{"compound": "amorphous In-Ga-Zn oxide (In:Ga:Zn = 2:2:1)", "system": "In atom (bonded to 5 O; 2.48 Å from the defect) at interstitial H (charge -1; as a hydroxyl; nearest metals Zn at 2.4 Å, Ga at 2.5 Å, In at 2.5 Å, In at 3.0 Å and Ga at 3.2 Å)", "method": "LAK on r²SCAN geometries", "remark": "such values missed their lab check, which had only other elements; a learned potential made the glass; it may ionize in a larger cell; metals trap two of the electrons, and in HSE06 such forms are almost never as stable as charge +1", "quadrupole coupling C_Q of ¹¹⁵In [MHz]": -160}
{"compound": "amorphous In-Ga-Zn-O (In:Ga:Zn = 2:1:2)", "system": "O atom (bonded to 1 In, 1 Ga and 2 Zn; 3.69 Å from the defect) at interstitial H (charge +1; as a hydroxyl; nearest metals In at 2.5 Å, In at 2.7 Å, In at 2.8 Å, Zn at 2.8 Å and In at 2.9 Å)", "method": "r²SCAN", "remark": "such values missed their lab check; a learned potential made the glass; includes a lasting rearrangement of the glass", "quadrupole coupling C_Q of ¹⁷O [MHz]": -3.81, "field-gradient asymmetry η": 0.48}
{"compound": "B substituting for Si at the coincidence interface of C54 TiSi2(001) with two sheets of graphene", "system": "substituting for Si 2.4 Å from the interface plane, one solute atom per 0.59 nm², matched at 1:4 surface cells, rotated by 0.1°, graphene strained by -2.8% and -3.4%, with a the shortest axis and c the longest", "method": "r²SCAN+rVV10", "remark": "not checked against measurements; an idealized interface, with no sites tried inside the graphene; the solute relaxes over 1 Å off that site", "segregation energy from a substitutional site in bulk TiSi2 (negative if bound) [eV]": -0.94}
{"compound": "Si(100)-(2×1)-H phase with all dimers doubly occupied as H–Si–Si–H", "system": "cell's unreacted Si-H bonds (4, held in place) around the step Si-H* + RuCp2 → Si-Ru(C5H5)* + CpH, simulation cell of 1.2 nm²", "method": "PBEsol Born charges", "remark": "not checked against measurements; the product may have lower forms; rough, from few k-points", "summed infrared intensity of their stretches (after the step, field normal to the surface) [km/mol]": 34}
{"compound": "rhombohedral Al2O3", "space_group": "R-3c, rhombohedral", "system": "corundum lattice, sheared along [-1100] on the (0001) plane, remaining stresses kept at zero", "method": "PBEsol", "true shear stress (at 1.4% shear strain) [GPa]": 1.97, "true shear stress (at 3.5% shear strain) [GPa]": 4.92, "true shear stress (at 7% shear strain) [GPa]": 9.78, "true shear stress (at 10.5% shear strain) [GPa]": 14.2, "true shear stress (at 14% shear strain) [GPa]": 18.1, "true shear stress (at 17.5% shear strain) [GPa]": 21.0}
{"compound": "ferroelectric LiTaO3", "space_group": "R3c, rhombohedral", "system": "ruthenium at the lithium position (Ru_Li)", "method": "DD-RSH-CAM", "remark": "less sure for a partly filled d or f shell; an unsure finite-size correction; the carriers may be the host's own; a charge may not be stable", "transition level above valence band (+5/+4) [eV]": 0.84, "transition level below conduction band (+5/+4) [eV]": 5.78}
{"compound": "an adlayer of atomic F on Si-terminated MnP-type RhSi(011) (axes b < a < c)", "system": "1.58 nm² cell", "method": "optB88-vdW//rev-vdW-DF2", "remark": "not checked against measurements; the surface itself rearranges; at best metastable in rev-vdW-DF2; lies above a mixture of thinner and denser layers in rev-vdW-DF2; may be far too high, as forms that rebuild the surface were set aside", "mean formation energy per adsorbate (13.9 per nm², against F2(g)) [eV]": -3.58, "mean formation energy per adsorbate (15.2 per nm², against F2(g)) [eV]": -3.50}
{"compound": "adsorbate-free Al(111)", "system": "O atom (in C5MoO5; bonded to C; one of 5 alike) of the adsorbed product of the step Mo(CO)6 → Mo(CO)5* + CO*, coverage 0.91 × 10¹⁴ cm⁻²", "method": "r²SCAN+rVV10", "remark": "the product may have lower forms", "bond length O-C [Å]": 1.15, "height above the adsorbate-free surface's top heavy atom [Å]": 3.2}
{"compound": "α-cristobalite SiO2 cut along the (101) plane and hydroxylated to 4.9 Q³ Si–OH groups per nm²", "system": "etch step (*O)Si(CH3)3 + HCl(g) → *OH + SiCl(CH3)3(g) (HCl breaking the last Si-O back bond), in-plane cell area of 1.63 nm²", "method": "r²SCAN+rVV10", "length of the new O-H bond in the product [Å]": 0.97}
{"compound": "wurtzite GaN", "space_group": "P63mc", "system": "interstitial Ru, net spin 1 μB at charge +1 and 0 μB at charge 0, in a metastable form at charge 0", "method": "DD-r²SCAN", "remark": "one charge is never the lowest (negative U); from an extrapolated curve; such values missed their lab check", "relaxation energy (charge 0, from the geometry of charge +1) [eV]": 1.31, "Huang Rhys factor (charge 0, from the geometry of charge +1)": 66}
{"compound": "slab model of the orthorhombic Pca21 HfO2 (010) surface (free-standing, 8 cation layers)", "system": "polar axis along c, in-plane lattice parameters relaxed, areas refer to the as-cut cell, clean surfaces", "method": "r²SCAN+rVV10", "remark": "not checked against measurements", "mean bond length in cation layer 1 (counted from the surface, mean of both faces) [Å]": 2.075, "mean bond length in cation layer 2 (counted from the surface, mean of both faces) [Å]": 2.128, "mean bond length in cation layer 3 (counted from the surface, mean of both faces) [Å]": 2.136, "mean bond length in cation layer 4 (counted from the surface, mean of both faces) [Å]": 2.132}
{"compound": "the gas-phase oxidative addition RhCl(CO)2 + SiH2Cl2 → Rh(SiH2Cl)Cl2(CO)2", "method": "ωB97M-V//ωB97X-D3(BJ)", "Eckart tunneling factor at the highest transition state (100 °C)": 1, "Eckart tunneling factor at the highest transition state (200 °C)": 1, "Eckart tunneling factor at the highest transition state (300 °C)": 1, "Eckart tunneling factor at the highest transition state (400 °C)": 1}
{"compound": "the fcc Cu(111) / about 10 Å of melt-quenched TiN / fcc Cu(111) junction", "system": "mean of 3 small samples, listed from the bottom up, close-packed rows parallel, the two leads aligned", "method": "r²SCAN + Landauer transport", "remark": "this method missed its lab check on sharp joins of pure metals; a learned potential made the glass", "specific resistance [fΩ m²]": 4.40}
{"compound": "a-Si3N4", "system": "reaction Si-N + HCl → Si-Cl + H-N of one molecule with one Si-N bond, single representative site, r(Si–N) = 1.68 Å, 4 N on the target Si, 3 Si on the leaving N, angles to the bond 126°/137°, before the molecule is introduced", "method": "r²SCAN+rVV10", "remark": "a learned potential made the glass", "Bader charge of the attacked Si [e]": 3.11, "Bader charge of the leaving N [e]": -2.33}
{"compound": "an isolated pair of neutral He and W atoms", "system": "lowest electronic state found, spin-unrestricted", "method": "scalar-relativistic MP2", "remark": "unlike r2SCAN's", "net number of unpaired spins (0.6 Å apart)": 0.00, "net number of unpaired spins (0.7 Å apart)": 0.00, "net number of unpaired spins (0.8 Å apart)": 0.00, "net number of unpaired spins (0.9 Å apart)": 0.00}
{"compound": "reaction HI* → H* + I* on Al-terminated θ-CuAl2(001) precovered with 10.9 F per nm²", "system": "A = 1.46 nm²", "method": "harmonic transition-state theory on optB88-vdW//rev-vdW-DF2", "remark": "the same calculation in rev-vdW-DF2 missed its lab check on clean surfaces' barriers; the surface itself rearranges; the layer rearranges into a lower form than its reference; the layer has a lower arrangement that the search missed; counts from the reactant's rearranged layer; the top may be too high, as its layer is in a higher form than the reactant's; the search may have missed a lower arrangement of the layer; may include a further rebuilding of the surface; only an estimate, as no saddle converged", "log10 of the forward rate constant in s⁻¹ (200 °C)": 12.9, "log10 of the forward rate constant in s⁻¹ (300 °C)": 12.7, "log10 of the forward rate constant in s⁻¹ (400 °C)": 12.6}